crystal, space group, system, theory, remark, activation energy for diffusion including vacancy formation in the zirconium-rich limit [eV], activation energy for diffusion including vacancy formation in the carbon-rich limit [eV]
ZrC, Fm-3m, "Sc diffusion by exchange with a vacancy, substitutional on the Zr site, paired with a Zr vacancy, chemical potentials limited by the elemental phases or spontaneous vacancy formation, competing compounds neglected", PBEsol on r²SCAN geometries, the same calculation in r2SCAN missed its lab check; a lower path may be missing; diffusion in real samples may be far faster, 12.07, 11.10